DFT results

Within r²SCAN+rVV10, In6Ga2SeS7 (Pm) is found to have a modulus of rigidity of 22 GPa and a modulus of elasticity of 55 GPa.
Within r²SCAN+rVV10, MoB2S4 (R-3m) is found to have a modulus of rigidity of 45 GPa and a modulus of elasticity of 107 GPa.
Ac$_4$AsS$_3$ (C2/m, monoclinic) was studied in r2SCAN, where its modulus of rigidity equals 39 GPa and its modulus of elasticity equals 99 GPa.
Within r2SCAN, MoTc$_6$C (P2$_1$, monoclinic) is found to have a modulus of rigidity of 159 GPa and a modulus of elasticity of 409 GPa.
Within r2SCAN, Zr2GeO6 (Pbcn) is found to have a modulus of rigidity of 87 GPa and a modulus of elasticity of 226 GPa.
Within r2SCAN, HfW$_6$O$_{12}$ (R$\bar{3}$, rhombohedral) is found to have a modulus of rigidity of 70 GPa and a modulus of elasticity of 176 GPa.
Zn$_4$As$_2$Br$_3$ (Pa$\bar{3}$, cubic) was studied in r2SCAN, where its modulus of rigidity equals 24 GPa and its modulus of elasticity equals 59 GPa.
Within r2SCAN, Nb$_3$MoN$_4$ (P$\bar{6}$m2, hexagonal) is found to have a modulus of rigidity of 220 GPa and a modulus of elasticity of 543 GPa.